formula & system & theory & remark & binding energy E_b of the aluminum 2p3/2 level with respect to the vacuum level of the surface without adsorbates (calibrated to one measured line) [eV] \\
\hline
bare α-Al2O3(0001) & surface Al atom (bonded to 3 O, and to F of the adsorbate; 0.3 Å above the adsorbate-free surface's top heavy atom; one of 3 alike) beside intact adsorbed TiF4, coverage 0.73 per nm² & r2SCAN ΔSCF on r2SCAN+rVV10 geometries & its lab check passed, but had no case like this; partly dissociated, with a bond stretched by over 18%; its calibration, in a metal, may not carry over & 79.14 \\
AlN(0001) with a 3:4 ratio of adsorbed F to top-layer Al & surface Al atom (bonded to 3 N; 2.0 Å below the adsorbate-free surface's top heavy atom) beside reacted ZnEt2 (split into C2H5Zn (on F) and C2H5 (on Al)), coverage 1.00 per nm² & r2SCAN ΔSCF on r2SCAN+rVV10 geometries & its lab check passed, but had no case like this; the slab has an unscreened polarization field; the slab's own field lowers the top's lines by roughly 0.55 eV against the substrate's; its calibration, in a metal, may not carry over; other products may be lower; less sure, as electrons probably drifted into a level that the hole pulls down & 80.73 \\